First-principles data

When Mo3 Te8 W1 in Pmm2, no. 25 is calculated with rev-vdW-DF2 (remark: doubtful), the orientationally averaged effective hole mass (harmonic average) is 1.519 mₑ.

When In2ScGa2AlN6 in Cm (+0.5% uniaxial strain along [001]) is calculated with LDA, the orientationally averaged effective hole mass (harmonic average) is 1.134 mₑ.

When Li2NbAsO6 in R3 is calculated with PBE (remark: doubtful), the orientationally averaged effective hole mass (harmonic average) is 3.364 mₑ.

When Ge1 O4 Si1 in Cmmm, no. 65 (ε_[100] = +3%, uniaxial) is calculated with PBEsol, the orientationally averaged effective hole mass (harmonic average) is 1.325 mₑ, the strain energy is 10.63 meV atom⁻¹ and the σ_uniaxial (tensile > 0) is 12.89 GPa.